DFT results

GGA-PBEsol run on RuRhNiAl3 [P4mm, tetragonal], Pb substitutional on Al (Pb_Al) (next to 6 Al, 4 Ni and 4 Ru), 16.7% Pb finished: density of states within about 0.4 eV of the Fermi level = 0.381 states/eV per atom
GGA-PBEsol run on Fe3Ge [Pm-3m, cubic], As substitutional on Ge (As_Ge), 1 in 8 finished: density of states within about 0.4 eV of the Fermi level = 1.006 states/eV per atom, spin polarisation near the Fermi level = -49.62 %, largest spin moment on one atom = 2.101 μB